Calculations on a sheet of InSe (+2% biaxial strain in its plane) with DFT-LDA yield a min. optical phonon freq. at Γ (imag. as negative) of 36.92 cm-1.
Calculations on Sr2ZrTiO6 [I4/m] with DFT (PBEsol) yield a min. optical phonon freq. at Γ (imag. as negative) of -31.85 cm-1, an average high-frequency dielectric constant of 5.389, an isotropically averaged refractive index n(λ → ∞) of 2.321 and a n<sub>e</sub> − n<sub>o</sub> of 0.019.